When C20H18N4O12S2 in P-1 is calculated with r²SCAN+rVV10, the energy separation between the two highest valence bands is 0.14 eV.